Computed values

α-cristobalite SiO₂ (101) with silanol number α_OH = 4.9 nm⁻² (single silanols), intact adsorbed SiH2, coverage = 0.61/nm2
functional: r²SCAN on r²SCAN+rVV10 geometries
remark: at best metastable, as a reacted form is lower
vacuum level (VL) shift due to the adsorbate, referenced to the adsorbate-free surface: 0.19 eV

amorphous Al₂O₃ bearing 7.2 OH groups per square nanometer, intact adsorbed CF3COOH, coverage = 0.90/nm2
functional: r²SCAN on r²SCAN+rVV10 geometries
remark: one small patch, and a learned potential made the glass; the surface is metastable, as it has a lower form; at best metastable, as a reacted form is lower
vacuum level (VL) shift due to the adsorbate, referenced to the adsorbate-free surface: -0.07 eV